DFT results

At the HSE06 level, Sr2Pt6Si (C2/m) (uniaxially strained by +3% along [100], zero transverse strain) shows a density of states within about 0.2 eV of the Fermi level of 0.228 states/eV per atom, an energy relative to the unstrained cell of 10.73 meV/atom and a uniaxial stress, positive in tension of 5.852 GPa.